DFT results

Within HSE06, GaAlK2Te4 in I-42m is found to have a CBM effective mass of 0.33 mₑ.
Within HSE12, Be2Zn2TeSe3 in Pm (-2% biaxial strain in the (100) plane) is found to have a theoretical smallest valence-to-conduction band gap at the same k-point of 2.623 eV, an energy relative to the unstrained structure of 8.113 meV atom⁻¹ and an average in-plane stress (σ_xx + σ_yy)/2 (tensile > 0) of -3.154 GPa.